Computed values

According to r2SCAN+rVV10, the removal of one surface atom as AlCl3(g) on initially bare AlN(10-10), after replacing 1.1 N per nm² by 3 Cl each (0.93 nm² cell) (remark: not checked against measurements; an upper bound) has a removal energy at the easiest site found, with any ligands taken from the surface of 7.48 eV.
According to rev-vdW-DF2//r2SCAN+rVV10, the removal of one surface atom as SiF2(g) on Si(110), with one H on each top Si atom, after adsorbing 2.4 HF per nm² (1.25 nm² cell) (remark: not checked against measurements; a rebuilt layer, which a real surface needn't reach; an upper bound) has a removal energy at the easiest site found, with any ligands taken from the surface of 1.63 eV.
At the RPBE//r2SCAN+rVV10 level, the removal of one surface atom as H2O(g) on fluorinated wurtzite ZnO(0001), with 5.6 bridging F per nm², after adsorbing 3.7 HF per nm² (1.08 nm² cell) (remark: not checked against measurements; a rebuilt layer, which a real surface needn't reach; an upper bound; the polar slab has an unscreened field) shows a removal energy at the easiest site found, with any ligands taken from the surface of 1.39 eV.
At the rev-vdW-DF2//r2SCAN+rVV10 level, the removal of one surface atom as AlO(g) on O/NiAl(110) with 13.0 O atoms nm⁻² adsorbed on the originally clean surface (simulation cell with a 0.92 nm² cross-section parallel to the surface) (remark: not checked against measurements; a rebuilt layer, which a real surface needn't reach; an upper bound; r2SCAN+rVV10's magnetism here may be an artefact) shows a removal energy at the easiest site found, with any ligands taken from the surface of 6.95 eV.